Simulation summary

We ran HSE06 on r2SCAN+rVV10 geometries on antipolar o-Hf0.5Zr0.5O2 (Pbca) with 3.12% Sr cation substitution compensated by 1.56% vacancies on the O sublattice (epitaxial constraint: polar phase (001), biaxial strain +2%, orientation of lowest energy for this phase, 1 SQS, Zr16Hf15SrO63) (remark: not checked against measurements) and found that its calculated energy band gap (counting any defect levels) is 5.54 eV.
When gaseous AlMe2(SiCl3) (name: dimethyl(trichlorosilyl)aluminium) is calculated with binary-encounter-Bethe (BEB) theory on G0W0 levels//ωB97X-D3(BJ) (remark: not checked against measurements), the incident electron energy at maximum ionization cross section is 66 eV.
We ran LAK on r2SCAN geometries on an O atom (bonded to 2 Ga and 1 Zn; 2.64 Å from the defect) at interstitial H (charge +1; as a hydroxyl; nearest metals Zn at 2.3 Å, Zn at 2.3 Å, Ga at 2.4 Å, Zn at 2.5 Å and Ga at 3.0 Å) in non-crystalline Ga-Zn oxide of metal composition Ga:Zn = 1:1 (remark: such values missed their lab check; a learned potential made the glass) and found that its C_Q(¹⁷O) is 4.44 MHz.
We ran HSE06 on a substitutional Fe impurity at the Hf site (FeHf) in hafnon (HfSiO4) (charge -2, spin 2, about D2d symmetry, nucleus: Fe with 8 O at 2.16 to 2.39 Å, part of the defect and with the most spin) (remark: transition-metal guests' couplings missed their lab check; the orbital term is left out, and may be large) and found that its ⁵⁷Fe hyperfine principal value of smallest magnitude is -11.4 MHz, its intermediate-magnitude eigenvalue of the iron-57 hyperfine A-tensor is -28.8 MHz, its largest-magnitude principal value of the ⁵⁷Fe hyperfine tensor is -28.8 MHz and its core-polarization contribution to the ⁵⁷Fe isotropic hyperfine coupling constant is -32.2 MHz.
When CO adlayer on the Al-terminated NiAl (100) facet (1.0 nm² of surface per periodic cell) is calculated with rev-vdW-DF2 (remark: not checked against measurements; at best metastable in rev-vdW-DF2; a forced packing, past saturation), the E_ads per adsorbate at 14.1 nm⁻² (average, negative = bound) is -0.66 eV and the E_ads per adsorbate at 16.1 nm⁻² (average, negative = bound) is -0.37 eV.
When the complex formed by As on a lattice site and Sb on a lattice site (AsSi–SbSi) in diamond cubic Si (spin magnetic moments of 0 and 1 μB in charge states +2 and +1, respectively) is calculated with DD-r2SCAN (remark: the pair isn't bound at some charges), the mass-weighted atomic displacement between the relaxed +2 and +1 charge states is 1.28 amu^½ Å and the largest atomic displacement between the +2 and +1 charge states is 0.08 angstrom.
When P42/nmc tetragonal Hf0.5Zr0.5O2, Gd on 12.5% of cation sites, compensating O vacancies on 3.12% of O sites (epitaxial constraint: polar phase (111), biaxial strain -2%, orientation of lowest energy for this phase, 1 SQS, Hf14Zr14Gd4O62) is calculated with HSE06 on r2SCAN+rVV10 geometries (remark: the same calculation in r2SCAN+rVV10 missed its lab check; the tetragonal cell is distorted, and is tetragonal only on average; nearer to cubic than to tetragonal), the energy difference from the polar Pca2_1 film, E − E_film(Pca2_1) is -34.1 meV per formula unit.
When a substitutional Pd impurity at the As site (PdAs) in As2Se3 [C2/m] (Wyckoff letter i, multiplicity 4, first shell of 3 Se, mean neighbour distance 2.47 Å, atoms exchanged with the pure elements) is calculated with r2SCAN+rVV10 with HSE06 band edges (remark: not checked against measurements), the defect formation energy at mid-gap is 0.33 eV and the energetically most favorable charge state, Fermi level halfway between VBM and CBM is -1 e.
We ran r2SCAN+rVV10 on the etch step (*Ge)(*GeF)GeF2 + Br(g) → (*Ge)GeBrF2 + *GeF• (Br• breaking the Ge-Ge chain bond; once the site has reacted with 1 F2) on Ge(110) covered by 1 ML F (one per top Ge atom) (simulation cell with a 1.36 nm² cross-section parallel to the surface) (remark: without the halogen atom's spin-orbit coupling) and found that its reaction ZPE change, ΔZPE_rxn (product minus separated reactants) is 0.01 eV.
We ran r2SCAN+rVV10 on rev-vdW-DF2 geometries on an ordered monolayer of the amine C6H7N (R-NH2 → RNH2*, R = phenyl) on unmodified copper (110) (3.19 molecules/nm², 2 per cell) (remark: this kind of calculation missed its lab check; such changes were mostly too negative; a thicker slab binds a little more weakly) and found that its change in work function after coating (Δφ) is -1.56 eV.
When the reaction Sr-O + H2 → Sr-H + H-O of one molecule with one Sr-O bond in non-crystalline SrTiO3 (attack at Sr in 6-fold O coordination, breaking a typical 2.48 Å bond to O, which has 1 Ti and 3 Sr nearest neighbors and bond angles of 99°, 110° and 149° with that bond) is calculated with PBE0-D3(BJ) on r2SCAN+rVV10 geometries (remark: a learned potential made the glass; reducing the cations instead may be far more favourable; the attacked bond doesn't fully break), the calculated HOMO–LUMO gap of the transition-state cell at Γ is 4.88 eV and the calculated zone-centre energy gap of the cell at the product geometry is 4.83 eV.
When the aqueous Si(OH)2F-OSi(OH)3 + H3PO4 reaction (Si–O cleavage, SiO2 cluster model) (no further explicit solvent waters, etchant at 1 M, associative alternative path, not the lowest located) is calculated with LC-ωPBE-D3(BJ)/SMD//B3LYP-D4 (remark: this method missed its lab check), the largest free energy barrier at 25 °C measured from the reactants or any preceding minimum is 63.1 kJ mol⁻¹.